formula & space group & system & method & remark & result \\
\hline
wurtzite GaN & P63mc & Sr on Ga's site, charge +1, spin 1, about Cs symmetry, nucleus: N with 3 Ga at 1.96 to 1.99 Å and 1 Sr at 2.34 Å, with the most spin, mean of 2 alike & r²SCAN on HSE06 geometries & - & ¹⁴N nuclear quadrupole coupling constant 3.02 MHz; spin density integrated over the atom's Voronoi cell 0.690 electrons \\
monoclinic ZrO₂ & P2₁/c, monoclinic & Sc(Zr)-N(O) pair, charge +1, spin 1/2, on the O site with 3 Zr at a mean 2.09 Å, about C1 symmetry, nucleus: N with 1 O at 1.38 Å, 1 Sc at 2.13 Å and 1 Zr at 2.25 Å, part of the defect and with the most spin & r²SCAN on HSE06 geometries & - & ¹⁴N nuclear quadrupole coupling constant -7.18 MHz; spin density integrated over the atom's Voronoi cell 0.772 electrons \\
hexagonal La₂O₃ & - & N(O)-Ge(La) pair, charge +1, spin 1/2, on the O site with 4 La at a mean 2.39 Å, about C1 symmetry, nucleus: N with 1 Ge at 1.83 Å and 4 La at 2.61 to 3.26 Å, part of the defect and with the most spin & r²SCAN on HSE06 geometries & this charge is never the stable one; the sign means little, as η is near 1 & ¹⁴N nuclear quadrupole coupling constant 4.41 MHz \\
Si2N2O & Cmc21 & Al on Si's site next to Al on Si's site, charge 0, spin 1, about C1 symmetry, nucleus: N with 1 Si at 1.73 Å and 2 Al at 1.86 to 1.87 Å, with the most spin & r²SCAN on HSE06 geometries & - & ¹⁴N nuclear quadrupole coupling constant 5.09 MHz; spin density integrated over the atom's Voronoi cell 0.780 electrons \\
wurtzite AlN & P63mc & Li on Al's site, charge +1, spin 3/2, about C3v symmetry, nucleus: N with 4 Al at 1.88 to 1.90 Å, 2.93 Å from the atom with the most spin, mean of 6 alike & r²SCAN on HSE06 geometries & - & ¹⁴N nuclear quadrupole coupling constant 0.23 MHz; spin density integrated over the atom's Voronoi cell 0.049 electrons \\
anatase TiO₂ & I4₁/amd, tetragonal & Y(Ti)-N(O) pair, charge +1, spin 1/2, about Cs symmetry, nucleus: N with 1 O at 1.34 Å, 2 Ti at 1.98 to 2.13 Å and 1 Y at 2.42 Å, part of the defect and with the most spin & r²SCAN on HSE06 geometries & the sign means little, as η is near 1 & ¹⁴N nuclear quadrupole coupling constant -4.64 MHz \\
c-BN & - & V(B)-Si(B) pair, charge 0, spin 1, about Cs symmetry, nucleus: N with 3 B at 1.50 to 1.52 Å, 2.8 Å from the atom with the most spin, mean of 2 alike & r²SCAN on HSE06 geometries & - & ¹⁴N nuclear quadrupole coupling constant 0.72 MHz; spin density integrated over the atom's Voronoi cell 0.438 electrons \\
HfZrO4 & Pc & Al on Hf's site next to N on O's site, polar orthorhombic phase, Hf and Zr in alternate (001) planes, charge +3, spin 1/2, on the O site with 2 Hf and 1 Zr at a mean 2.11 Å, about C1 symmetry, nucleus: N with 2 O at 1.32 to 1.34 Å and 1 Al at 1.94 Å, part of the defect and with the most spin & r²SCAN on HSE06 geometries & - & ¹⁴N nuclear quadrupole coupling constant 4.86 MHz; spin density integrated over the atom's Voronoi cell 0.560 electrons \\